Computed values

| Formula | Symmetry | System | Theory | Remark | Result |
|---|---|---|---|---|---|
| near-interface Si dangling bond with three N back-bonds at Si3N4 on both polar faces of Al0.25Ga0.75N | - | 1.0 Å into the amorphous Si3N4 from interface 2, the N face, (000-1), of Al0.25Ga0.75N against Si3N4, total charge 0, reaction: Si• + HF → Si-F + H | HSE06 | one path at one site in one model; the released atom ends up bonded, not free; not checked against measurements | energy of the transition state relative to the neutral dangling bond alone and HF in the gas -0.33 eV; reaction energy from separated reactants to separated products -0.64 eV |
| gas-phase dissociative ionization e⁻ + SiCl3(dmp) → SiCl3 + dmp⁺ (rearranged) + 2 e⁻ | - | dmp: 3-dimethylaminopropyl | PBE0-D3(BJ)//ωB97X-D3(BJ) | not checked against measurements | thermochemical threshold energy at 0 K 8.82 eV |
| CHBrI⁺ → I⁺ + CHBr in the gas phase | - | - | ωB97M-V//ωB97X-D3(BJ) | not checked against measurements; a ground state's spin is unsure | dissociation energy at 0 K 4.70 eV |
| underdense amorphous InGaZnO4 of density 5.24 g/cm³ | - | O atom (neighbours Zn at 1.84 Å (which has 3 O), Ga at 1.86 Å (4 O), Zn at 1.90 Å (4 O); 3.05 Å from the defect) at an O vacancy (charge +2; the missing O was bonded to 2 Ga and 1 Zn; nearest metals Zn at 2.8 Å, Ga at 3.0 Å, Ga at 3.1 Å, Ga at 3.1 Å and Zn at 3.1 Å) | r2SCAN with a full core hole | such values missed their lab check; a learned potential made the glass; includes a lasting rearrangement of the glass | shift of the onset of the O K-edge absorption (relative to the same atom without the defect) 0.01 eV; shift of the centroid of the O K-edge absorption (relative to the same atom without the defect) 0.04 eV |
| HCOOH adsorbed on diamond(100)-(2×1), with one H on each dimer atom | - | coverage 0.99 per nm², intact | r2SCAN+rVV10 | not checked against measurements | adsorption energy (negative if bound) -0.27 eV |
| first transition state in the aqueous cleavage of the Ge-O bond of GeCl2(OH)-OGeH3 (a cluster model of GeO2) by acid hydrolysis with H3O⁺ | - | 3 further explicit waters, etchant at 1 mol/L, associative path; at this point: Ge-O forms | B3LYP-D4/C-PCM | - | Ge-O distance (bond to the leaving group) 1.744 Å; magnitude of the imaginary frequency 48 cm-1; Ge-O distance (forming bond) 2.778 Å; angle between the forming bond and the bond to the leaving group 76 degrees |
| gaseous AsO2I | - | name: iododioxoarsenic | binary-encounter-Bethe (BEB) theory on Hartree-Fock orbitals with an ωB97M-V threshold | not checked against measurements | total electron-impact ionization cross section at 100 eV 9.39 Å²; total electron-impact ionization cross section at 200 eV 7.52 Å²; total electron-impact ionization cross section at 500 eV 4.45 Å²; total electron-impact ionization cross section at 1000 eV 2.71 Å² |
| t-ZrO2:Er (P42/nmc) with 6.25% Er on the cation sublattice and 1.56% charge-compensating V_O on the O sublattice | - | 0 GPa, Zr30Er2O63 quasirandom supercell, single configuration | r2SCAN+rVV10 | not checked against measurements | mean optical permittivity 5.04 |
| ligand-exchange pathway from Si(OCH3)4 + Al(CH3)3 to Si(CH3)(OCH3)3 + Al(CH3O)(CH3)2 in the gas phase | - | - | transition-state theory with Eckart tunneling on ωB97M-V//ωB97X-D3(BJ) | not checked against measurements | log10 of the reaction probability per collision (100 °C, high-pressure limit) -11.1; log10 of the reaction probability per collision (200 °C, high-pressure limit) -10.2; log10 of the reaction probability per collision (300 °C, high-pressure limit) -9.5; log10 of the reaction probability per collision (400 °C, high-pressure limit) -9.0 |
| gas-phase reaction of IrCl(CO)3 with H2O giving the oxidative-addition product IrH(OH)Cl(CO)3 | - | - | CCSD(T)//ωB97X-D3(BJ) | the same calculation in ωB97M-V missed its lab check on transition metals' reaction enthalpies | reaction enthalpy at 298 K 54.7 kJ/mol |
| gas-phase dissociation Ru(cod)(CO)⁺ → Ru(cod)⁺ + CO | - | cod: 1,5-cyclooctadiene | ωB97M-V//ωB97X-D3(BJ) | not checked against measurements; far from the other functionals | dissociation energy at 0 K 1.48 eV |
| InP | F-43m, #216 | interstitial He at the intrinsic stacking fault on (111), net charge 0 e | HSE06 on r2SCAN geometries (VASP) | not checked against measurements | segregation energy (on the lowest site in the fault, negative if bound) -0.186 eV |
| NiSi | Pnma, #62 | - | RPBE + defect scattering theory | not checked against measurements; this defect holds the excess only above a site fraction of about 5e-08 at 400 °C | residual resistivity per at.% of excess Ni (dilute limit, with Ni on Si's site as the compensating defect) 10.2 μΩ cm |
| TiPdSi | Pnma, #62 | r2SCAN-optimized geometry with lattice parameters b < a < c | PBEsol + Boltzmann transport with a constant relaxation time | the same calculation in r2SCAN missed its lab check on Hall coefficients for a constant mean free path; a component's sign depends on the scattering that is assumed | ordinary weak-field Hall coefficient at 295 K (negative if electron-like) (field along a) -37.4 ×10⁻¹⁰ m³/C; ordinary weak-field Hall coefficient at 295 K (negative if electron-like) (field along b) 47.2 ×10⁻¹⁰ m³/C; ordinary weak-field Hall coefficient at 295 K (negative if electron-like) (field along c) -16.4 ×10⁻¹⁰ m³/C; ordinary weak-field Hall coefficient at 295 K (negative if electron-like) (averaged over directions) -2.23 ×10⁻¹⁰ m³/C |
| an interstitial O2 molecule in amorphous In-Ga-Zn oxide (In:Ga:Zn = 1:3:6) | - | at a site beside a void where it rests at charge 0 as a triplet O2 molecule, with O bonded to Zn at 2.32 Å, and O bonded to no metal | HSE06 (relaxed in HSE06) | a learned potential made the glass; not checked against measurements, and a related check on crystals missed; one site in one model; includes a lasting rearrangement of the glass | effective correlation energy U 0.45 eV |
| hydroxylated α-Al2O3(0001) (15.3 bridging OH/nm²) | - | Cl atom (bonded to Ti; accepting an H bond from O; one of 4 alike) of intact adsorbed TiCl4, coverage 0.73 × 10¹⁴ cm⁻² | HSE06 ΔSCF on r2SCAN+rVV10 geometries | its lab check passed, but had no case like this | core-level Cl 2p3/2 binding energy (from the vacuum level of the adsorbate-free surface, calibrated to one measured line) 201.87 eV |
| amorphous Ga2O3 | - | O atom (neighbours Ga at 1.81 Å (which has 5 O), Ga at 1.90 Å (6 O), Ga at 2.23 Å (5 O)), melt-quench model no. 3, without defects, 1 eV smearing, energy calibration from the experimental ZnO peak position | r2SCAN with half a core hole | not checked against measurements; a learned potential made the glass | peak cross-section of the O K-edge absorption (1st of 4 peaks) 0.90 Mb; peak cross-section of the O K-edge absorption (2nd of 4 peaks) 0.81 Mb; peak cross-section of the O K-edge absorption (3rd of 4 peaks) 1.12 Mb; peak cross-section of the O K-edge absorption (4th of 4 peaks) 0.94 Mb |
| HCOOH adsorbed on hydroxylated monoclinic ZrO2(-111), with 4.5 bridging OH per nm² | - | coverage 0.75 per nm², intact | HSE06-D3//r2SCAN+rVV10 | not checked against measurements; at best metastable, as a reacted form is lower in r2SCAN+rVV10; a bond of the surface opens | adsorption energy (negative if bound) -1.22 eV |
| otherwise clean GaAs(110) surface | - | reaction AsH3(g) + CH3* → AsH2* + CH4(g) (exchange with a surface group; the molecule's H atom bonds to the surface group's C atom, and the rest of the molecule stays on the surface) at a surface Ga atom, H on an adjacent As, 1.35 nm² surface cell | RPBE//r2SCAN+rVV10 | not checked against measurements | adsorption energy before reaction (negative if bound) -0.06 eV; reaction energy (from the separated reactants to the separated products) -0.53 eV; reaction energy (from the separated reactants to the adsorbed products, before desorption) -0.38 eV; desorption energy of the gaseous product -0.15 eV |
| Cr3Si-type Nb3Sb | - | r²SCAN geometry | HSE06 + Boltzmann transport with a constant mean free path | the same calculation in r2SCAN missed its lab check; the mean Hall coefficient's sign depends on the scattering that is assumed | ordinary weak-field Hall coefficient at 295 K (negative if electron-like) 6.69 ×10⁻¹⁰ m³/C |
| the gas-phase ion-pair formation e⁻ + Li(OH) → Li⁺ + OH⁻ + e⁻ | - | - | CCSD(T)//ωB97X-D3(BJ) | not checked against measurements | thermochemical threshold energy at 0 K 8.03 eV |
| gaseous PtI4 | - | - | PBE0-D3(BJ) | a species has a lower, rearranged form | shortest Pt-I distance (centre to ligand) 2.517 Å; longest Pt-I distance (centre to ligand) 2.591 Å; intrinsic atomic orbital charge on the central Pt 0.38 e; Bader charge on the central Pt 0.10 e |
| δ-ZnCl2(100) | - | 1.82 nm² cell | HSE06-D3(BJ)//r2SCAN+rVV10 | - | highest occupied level of the slab (relative to vacuum) -7.83 eV; lowest unoccupied level of the slab (relative to vacuum) -3.09 eV |
| amorphous In2O3 | - | In atom (bonded to 6 O at 2.13 to 2.26 Å), defect-free, melt-quenched sample 4 | r2SCAN with semicore states | such values missed their lab check, which had only other elements; a learned potential made the glass | quadrupole coupling C_Q of ¹¹⁵In 123 MHz |
| EuGe2-type SrGe2 | - | r²SCAN geometry | HSE06 + Boltzmann transport with a constant mean free path | not checked against measurements | transverse orbital magnetoresistance Δρ/ρ (averaged over three axes, with field times mean free path at 100 T nm) 3.1 %; transverse orbital magnetoresistance Δρ/ρ (averaged over three axes, with field times mean free path at 1000 T nm) 150 %; longitudinal orbital magnetoresistance Δρ/ρ (averaged over three axes, with field times mean free path at 100 T nm) 1.4 %; longitudinal orbital magnetoresistance Δρ/ρ (averaged over three axes, with field times mean free path at 1000 T nm) 38 % |
| clean vicinal Si(001)-2×1 with rebonded SB steps | - | reaction PH3(g) → PH2* + H* (dissociative adsorption) at two neighbouring rebonded atoms at a step's foot (bare Si and bare Si), cell cross-section 4.73 nm² parallel to the surface | rev-vdW-DF2//r2SCAN+rVV10 | not checked against measurements; a structure isn't fully relaxed; its electronic state is in doubt; other bonds change too; the steps were kept buckled, though a level form with spins is lower in some methods | reaction energy (from the separated reactants to the product) -2.29 eV |
| adsorbed layer of (CH3)3CN on Si-terminated NbSi2(10-12) | - | 1.53 nm² of surface per periodic cell | rev-vdW-DF2 | the surface itself rearranges; may be far too high, as forms that rebuild the surface were set aside | work function (4.6 per nm²) 3.60 eV; mean Bader charge per adsorbate (4.6 per nm²) -1.32 e |
| O vacancy with added NH near the interface of amorphous Al2O3 on amorphous In3GaZn2O8 | - | 0.4 angstroms inside the In3GaZn2O8 (amorphous) from interface 1 | HISS | one site in one model; a lower structure may be missing; includes a wider rearrangement of the stack; not checked against measurements | passivation reaction energy (negative if exothermic) exchanging atoms with N2 molecules and H2 molecules (Fermi level at mid-gap of amorphous In3GaZn2O8) 0.87 eV; passivation reaction energy (negative if exothermic) from NH3, releasing H2 (Fermi level at mid-gap of amorphous In3GaZn2O8) 2.10 eV |
| BaPd4B | Pnma | r2SCAN structure, axes b < a < c | PBEsol + Boltzmann transport with a constant relaxation time | the same calculation in r2SCAN missed its lab check on Hall coefficients for a constant mean free path; the mean Hall coefficient's sign depends on the scattering that is assumed; so anisotropic that a polycrystal's value can lie far from the mean | ordinary weak-field Hall coefficient at 295 K (negative if electron-like) (field along a) 10.4 ×10⁻¹⁰ m³/C; ordinary weak-field Hall coefficient at 295 K (negative if electron-like) (field along b) -4.26 ×10⁻¹⁰ m³/C; ordinary weak-field Hall coefficient at 295 K (negative if electron-like) (field along c) -7.87 ×10⁻¹⁰ m³/C; ordinary weak-field Hall coefficient at 295 K (negative if electron-like) (averaged over directions) -0.583 ×10⁻¹⁰ m³/C |
| Ge atom inserted into amorphous InGaZnO4 | - | charge state q = +4, arithmetic mean over cells | r2SCAN | not checked against measurements; a learned potential made the glass; a saddle is unconfirmed; charge or spin leaves the guest in some cells; a lower path may be missing | barrier to migrate 10 Å from its lowest site 5.25 eV |
| 4H-SiC | P63mc | vacancy of Si next to a vacancy of Si, on the quasi-cubic site of Si and the quasi-cubic site of Si, net spin 2 μB at charge 0 and 3 μB at charge -1 | r2SCAN + one-dimensional multiphonon theory with HSE06 coupling | the same atoms are lower as another defect; the spin is unsure; may be a broken-symmetry spin state; from an extrapolated curve; other routes probably dominate; such values missed their lab check badly, and real capture can be far faster | direct multiphonon capture cross-section at 300 K (hole capture at charge -1) 3.8e-19 cm² |
| amorphous oxide of Ga and Zn in the atomic ratio 2:1 | - | O atom (of those within 4 Å) whose 1s level changes most at interstitial H (charge -1) | HSE06 ΔSCF on r2SCAN geometries | not checked against measurements; a learned potential made the glass; without the cell's charged background, about 0.2 eV higher per unit of positive charge; most sites include a lasting rearrangement of the glass; most sites probably have a lower form | core-level O 1s binding-energy shift (relative to its element's mean in the defect-free film, mean over 6 sites) -0.29 eV; core-level O 1s binding-energy shift (relative to its element's mean in the defect-free film, lowest of 6 sites) -1.13 eV; core-level O 1s binding-energy shift (relative to its element's mean in the defect-free film, highest of 6 sites) 0.34 eV |